* dissociative electron ionisation of an isolated RuH₂F molecule into RuHF⁺, atomic hydrogen and 2 outgoing electrons: B2GP-PLYP-D3(BJ)//ωB97X-D3(BJ) (remark: not checked against measurements; a species has a lower, rearranged form) thermodynamic energy threshold E_thr at 0 K 11.20 eV
* electron-impact ion-pair formation from gas-phase SiH(NSi₂H₆) yielding SiH⁻ and rearranged NSi₂H₆⁺: CCSD(T)//ωB97X-D3(BJ) (remark: not checked against measurements) thermodynamic energy threshold E_thr at 0 K 9.20 eV
* gas-phase dissociative ionization e⁻ + Ti(NEt2) → Ti + NEt2⁺ (rearranged) + 2 e⁻: B2GP-PLYP-D3(BJ)//ωB97X-D3(BJ) (remark: not checked against measurements; a ground state's spin is unsure; an electronic state is unsure) thermodynamic energy threshold E_thr at 0 K 7.79 eV
* the gas-phase dissociative ionization e⁻ + Re(OH)2 → Re(OH) + OH⁺ + 2 e⁻: ωB97M-V//ωB97X-D3(BJ) (remark: not checked against measurements; a ground state's spin is unsure) thermodynamic energy threshold E_thr at 0 K 17.54 eV